Computed values

Compound & Space group & System & Functional & Remark & Result \\
\hline
aqueous reaction of NH₃ with Si(NH₂)₂F–NHSiH₃ (a molecular model of silicon nitride) to cleave the Si–N linkage & - & microsolvated by 3 extra waters, 1 mol/L etchant, associative route & ωB97M-V/SMD//B3LYP-D4 & this method missed its lab check; probably overstates the barrier, as another protonated group would leave first; ωB97M-V's Si-N barriers are far below those from measured etch rates & effective activation Gibbs energy at 25 °C (maximum rise above the lowest preceding minimum, reactants included) 90.1 kJ/mol; common logarithm of the transition-state theory (TST) rate per bond per second in 1 molar etchant at 25 °C -3.0; decimal logarithm of the second-order Eyring rate coefficient per bond in dm³ mol⁻¹ s⁻¹ at 25 °C and infinite dilution 0.1 \\
cubic Si & Fd3̄m & uniaxial strain εzz, z ⊥ (100), εxx = εyy = εxy = 0 & r2SCAN & - & volume strain εV in tension at ε = 18% 18.0 %; volume strain εV in tension at ε = 21% 21.0 %; volume strain εV in tension at ε = 24% 24.0 %; volume strain εV in tension at ε = 27% 27.0 %; volume strain εV in tension at ε = 30% 30.0 %; volume strain εV in tension at ε = 33% 33.0 % \\
a-HfO₂ slab with 6.7 surface OH per nm² & - & H2O adsorbed on a full inhibitor layer of ethanol (bound by EtOH + OH* → C2H5O* + H2O; 5.9 per nm²), lateral cell area: 1.19 nm² & transition-state theory on ωB97M-V//r2SCAN+rVV10 & r2SCAN+rVV10 missed its lab check on layers' densities and losses; one patch of a glass that a learned potential made; the reference surface relaxed to a lower form & activation energy of non-dissociative desorption at 250 °C (Arrhenius) 1.03 eV; lg(k_des/s⁻¹), molecular desorption, T = 150 °C 4.3; lg(k_des/s⁻¹), molecular desorption, T = 250 °C 6.7; lg(k_des/s⁻¹), molecular desorption, T = 350 °C 8.2; lg(k_des/s⁻¹), molecular desorption, T = 450 °C 9.4 \\
amorphous InGaZnO4 (cooled at 270 K/ps) & - & Zn atom (bonded to 4 O at 1.95 to 1.98 Å), defect-free, quenched sample 6 & r2SCAN with semicore states & such values missed their lab check; a learned potential made the glass & C_Q(⁶⁷Zn) 8.7 MHz \\